Calculated properties

* Na26YNb7O32 [No. 1]: r²SCAN bulk modulus 70 GPa
* LaYO3 [No. 148]: r²SCAN bulk modulus 125 GPa
* CaPb3W4O16 [No. 81]: r²SCAN bulk modulus 77 GPa
* ZrZnAl2 [P4/mmm]: r²SCAN bulk modulus 112 GPa
* Na5ErMo4O16 [No. 88]: r²SCAN bulk modulus 57 GPa
* CuScTi2S6 [No. 141]: r²SCAN bulk modulus 76 GPa
* Co2FeN3 [No. 44]: r²SCAN bulk modulus 182 GPa
* InGa2AlO6 [No. 15]: r²SCAN+rVV10 bulk modulus 186 GPa